Computed values

According to RPBE//rev-vdW-DF2, cyclo[CCH(O)CHCHCH]* + * → cyclo[CCCH(O)CHCH]* + H* over Ru(10-15) (remark: not checked against measurements) has a reaction energy for separately adsorbed reactants and products of -0.20 eV.

At the RPBE//rev-vdW-DF2 level, the surface reaction CH₂C(ads) + O(ads) → CHC(ads) + OH(ads) on Mo(111) (remark: not checked against measurements) shows a reaction energy for separately adsorbed reactants and products of -0.10 eV.